PBEsol gives Sr₃AsBr₃ (Pm-3m) an average electron effective mass of 0.37 m_e.
AM05 gives SrPtO₃ (P6₃22) (remark: doubtful) an average electron effective mass of 1.64 m_e.
LDA gives Y₄Se₃SCl₄ (Fmm2) an average electron effective mass of 0.68 m_e.
LDA gives Cd6Se2TeS3 (P1) an average electron effective mass of 0.06 m_e.
HSE06 predicts that AgCuGa₂Te₃S (Cm) has an average electron effective mass of 0.10 m_e.
LDA predicts that Tl₂SrPb₂Se₄ (C2/m) has an average electron effective mass of 0.49 m_e.
HLE17 gives GaB₄P₄Sb (I-4) an average electron effective mass of 0.36 m_e.
PBEsol gives K₂MgCdSb₂ (P-4m2) an average electron effective mass of 0.12 m_e.
PBEsol+D3 predicts that RbLiZnO₂ (P3m1) has an average electron effective mass of 0.29 m_e.
mBJ gives ZnGa2SnN4 (Pmm2) an average electron effective mass of 0.16 m_e.
WC predicts that BaCa₂O₃ (Immm) has an average electron effective mass of 0.56 m_e.
PBEsol predicts that In₂Al₅As₇ (R3m) has an average electron effective mass of 0.07 m_e.